Simulation summary

## TaLi3O4 [P2/c, no. 13]
DFT-r2SCAN results
electrons per atom (filled shells, Ta 5d): 2.4
band centre from the valence band top (filled shells, Ta 5d): -3.30 eV
electrons per atom (filled shells, O 2p): 5.1
band centre from the valence band top (filled shells, O 2p): -1.80 eV

## PuRb2Br6 [P4/mnc, no. 128]
r2SCAN+rVV10 results
magnetisation: 0.15 T

## PdSrTe [P63/mmc, no. 194]
r2SCAN+rVV10 results
energy above hull: 67 meV/atom
cohesive energy: 4.26 eV/atom
density: 6.82 g/cm³
formation energy with spin-orbit coupling: -1.282 eV/atom

## ZrSc3Sb2 [P-4m2, no. 115]
DFT-r2SCAN results
resistivity times mean free path along worst axis: 50.5 ×10⁻¹⁶ Ω m²

## ZrSbSe4 [C2/m, no. 12]
r2SCAN+rVV10 results
permittivity at 633 nm (ε1): 5.4
permittivity at 633 nm (ε2): 9.0

## C10H26Co3N4O20P4 [P-1, no. 2]
r2SCAN+U+rVV10 results
density: 2.36 g/cm³

## Ag3TeS [P-1, no. 2]
DFT-HSE06 results
computed band gap: 0.00 eV

## CuK4Si2O7 [P-1, no. 2]
DFT-r2SCAN results
hole mass (at 18° from [110]): 24 m_e

## ScNi2RhB [P4/mmm]
DFT-r2SCAN results
unscreened plasma energy of free electrons: 3.61 eV
least unscreened plasma energy over polarisations: 3.53 eV
lowest plasmon: 15.20 eV
sunlight absorbed by an opaque piece: 47 %
daylight through a 10 nm film: 23 %
width of hyperbolic range: 0.00 eV

## Np2BaCs2O7 [I4/mmm, no. 139]
r2SCAN+U results
formation energy: -2.97 eV/atom

## GaCaF5 [P212121, no. 19]
r2SCAN+SOC results
r2SCAN gap with the coupling: 6.96 eV

## ZnSmPO [R-3m, no. 166]
DFT-r2SCAN results
shear modulus: 59.7 GPa
Young's modulus: 151 GPa
Poisson ratio: 0.27
density: 6.34 g/cm³
hydrostatic bulk modulus: 107 GPa
universal anisotropy index: 0.09